Compound, Symmetry, Case, Theory, Remark, Result
carbon dangling bond (three silicon neighbors) with added fluorine near the interface between Al2O3 and the (0001) face of 4H-SiC, -, "interface 2 (Al2O3 on the carbon face, (000-1), of 4H-SiC), 1.0 Å into the 4H-SiC", HSE06 hybrid DFT, "one site in one model; the site was built around H, so may be tight; a lower structure may be missing; the passivant doesn't stay bonded at the defect; the defect moves or rebonds away from this site; not checked against measurements", binding energy (positive if bound) relative to a free F atom (charge -1 before and after) 4.50 eV
gas-phase addition pathway from WOCl4 + NH3 to W(NH2)(OH)Cl4, -, -, CCSD(T)//ωB97X-D3(BJ), not checked against measurements, reaction enthalpy at 298 K 41.4 kJ/mol
RbTe2O6, "Fd-3m, #227", r2SCAN-optimized geometry, HSE06 + Boltzmann transport with a constant relaxation time, "the same calculation in r2SCAN missed its lab check on Hall coefficients for a constant mean free path; its Fermi surface is small, so slight doping could change this greatly; the mean Hall coefficient's sign depends on the scattering that is assumed", ordinary weak-field Hall coefficient at 295 K (negative if electron-like) -12.3 ×10⁻¹⁰ m³/C
TiSi, "Pnma, #62", "migration of the N interstitial, [001] direction, where diffusivity is lowest", PBEsol + harmonic transition-state theory on rescaled r2SCAN geometries and vibrations, not checked against measurements, log10 of the diffusivity in m²/s (100 °C) -28.3; log10 of the diffusivity in m²/s (400 °C) -18.5; log10 of the diffusivity in m²/s (800 °C) -14.0; activation energy of diffusion (Arrhenius slope at 400 °C) 1.62 eV; log10 of the diffusion prefactor D0 in m²/s (400 °C) -6.4
amorphous SiO2 with 4.1 OH per nm², -, "surface Si atom (bonded to 4 O, and to O of the adsorbate; 1.5 Å below the adsorbate-free surface's top heavy atom) beside intact adsorbed Hf(OMe)4, coverage 0.69 per nm²", r2SCAN ΔSCF on r2SCAN+rVV10 geometries, "its lab check passed, but had no case like this; one small patch, and a learned potential made the glass; the surface is metastable, as it has a lower form", "core-level Si 2p3/2 binding energy (from the vacuum level of the adsorbate-free surface, calibrated to one measured line) 109.06 eV; core-level Si 2p3/2 binding-energy shift (relative to the substrate's own line) 0.20 eV; initial-state part of the Si 2p3/2 shift (relative to the substrate's own line) 0.36 eV; final-state (screening) part of the Si 2p3/2 shift (relative to the substrate's own line) -0.16 eV"
gas-phase reaction ZrCl(OiPr)3 → ZrCl(OiPr)2 + OiPr, -, -, a collision-limit estimate on r2SCAN-D4//PBE0-D3(BJ), not checked against measurements, log10 of an upper bound on the high-pressure rate constant in s⁻¹ (200 °C) -31.1; log10 of an upper bound on the high-pressure rate constant in s⁻¹ (300 °C) -22.1; log10 of an upper bound on the high-pressure rate constant in s⁻¹ (400 °C) -15.8
gas-phase reaction Cr(Me-amd)3 → Cr(Me-amd)2 + Me-amd, -, "Me-amd: N,N'-dimethylacetamidinato", a collision-limit estimate on ωB97M(2)//PBE0-D3(BJ), not checked against measurements, log10 of an upper bound on the high-pressure rate constant in s⁻¹ (200 °C) -13.4; log10 of an upper bound on the high-pressure rate constant in s⁻¹ (300 °C) -7.7; log10 of an upper bound on the high-pressure rate constant in s⁻¹ (400 °C) -3.6
the reaction cyclo[CCHCHCHCH]* → CHCHCHCHC* on Si-terminated PtSi(011) (axes b < a < c), -, -, harmonic transition-state theory on rev-vdW-DF2, this method missed its lab check on barriers; the surface itself rearranges, log10 of the backward rate constant in s⁻¹ (300 °C) 1.7
amorphous indium gallium oxide with an atomic In:Ga ratio of 2:1, -, "Ga atom (bonded to 5 O; 3.75 Å from the defect) at an O vacancy holding one H (charge -1; as H on metal; the missing O was bonded to 2 In and 1 Ga; nearest metals In at 1.4 Å, In at 1.9 Å, Ga at 2.2 Å, In at 3.4 Å and In at 3.4 Å)", r2SCAN meta-GGA, "such values missed their lab check; a learned potential made the glass; metals trap two of the electrons, and in HSE06 such forms are almost never as stable as charge +1", quadrupole coupling C_Q of ⁷¹Ga 27.1 MHz; field-gradient asymmetry η 0.61
"O_Rh in RhAl(110) (Al/Rh-terminated, site depth 2.3 Å)", -, O moves off-site on relaxation, RPBE on rescaled rev-vdW-DF2 geometries, "the same calculation in rev-vdW-DF2 missed its lab check on pure metals; metastable, as the impurity lies over 1 eV lower away from the site; reference state: run without spin, though it may be magnetic", "segregation energy (from the like site 4.3 Å deep, negative if this site is favored) -0.46 eV"
polar orthorhombic (Pca21) Hf0.5Zr0.5O2 with S on 6.25% of the anion sites, -, "no applied stress, random alloy modelled by one Hf16Zr16O60S4 SQS, single-domain, axis convention: 1 the longest axis, 3 parallel to P on the fluorite-referenced branch", r2SCAN meta-GGA, not checked against measurements, elastic constant C44 53 GPa; elastic constant C55 81 GPa; elastic constant C66 123 GPa
a-Si3N4 surface bearing 4.3 NH2 groups and 4.3 NH groups per nm², -, "Mo(CO)6 adsorbed on a full inhibitor layer of trichloro(propyl)silane (bound by Si(nPr)Cl3 + H* → SiC3H7Cl2* + HCl; 2.6 per nm²), less one molecule per cell,, slab cell with a surface area of 1.16 nm²", ωB97M-V//r2SCAN+rVV10, not checked against measurements; one patch of a glass that a learned potential made; the slab has a lower form, molecular adsorption energy (negative if bound) -0.57 eV
the reaction CH3NC(CH3)(O)NCH3* → CH3NC(CH3)(O)NCH2* + H* on Co(0001), -, -, harmonic transition-state theory on optB88-vdW//rev-vdW-DF2, the same calculation in rev-vdW-DF2 missed its lab check on barriers, "log10 of the forward rate constant in s⁻¹ (200 °C) 7.8; log10 of the forward rate constant in s⁻¹ (300 °C) 8.8; log10 of the forward rate constant in s⁻¹ (400 °C) 9.4; log10 of the backward rate constant in s⁻¹ (300 °C, per site at unit coverages) 7.4"
gaseous tetrakis(ethylmethylamido)zirconium (Zr(NEtMe)4), -, "C atom (bonded to 2 H, N and C; one of 4 alike), isolated molecule", r2SCAN on r2SCAN+rVV10 geometries, -, "Bader charge of C (ground state) 0.44 e; Bader charge of C (with the core hole, counting its charge) -0.71 e"
the reaction Ta((CH3)3CN)* → Ta* + (CH3)3CN* on Si-terminated TaSi2(10-12), -, -, rev-vdW-DF2, -, Ta-N distance in the transition state (breaking bond) 2.92 Å; magnitude of the transition state's imaginary frequency (rigid slab) 51 cm-1; net Bader charge on the adsorbate in the transition state -0.55 e; zero-point correction to the forward barrier -0.01 eV
clean Si(100)-p(2×2) with buckled dimers, -, "one impact of a neutral 5 eV F atom, incident along the normal, on a line that passes 1.79 Å from Si at the top and 0.84 Å from Si 1.4 Å below the top, slab at 0 K, at the moment of the greatest force on the projectile", r2SCAN meta-GGA, "not checked against measurements; one trajectory, not a mean", potential energy (relative to the slab at rest and the projectile far away) -0.84 eV